First-principles data

compound  symmetry  functional  result
La2CuLiSi2  #38  GGA-PBEsol  electronic density of states near the Fermi level (within about 0.4 eV) 0.424 states/eV per atom; Γ-point frequency of the computational cell's topmost phonon branch 468.2 cm-1
Mo3AlGa2Sb3  Fmm2  DFT-LDA  electronic density of states near the Fermi level (within about 0.4 eV) 0.245 states/eV per atom
ZrPdZn2  #44  AM05  electronic density of states near the Fermi level (within about 0.4 eV) 0.440 states/eV per atom
Zr3Ti3Ge2Si  #189  HSE06 hybrid DFT  electronic density of states near the Fermi level (within about 0.4 eV) 0.461 states/eV per atom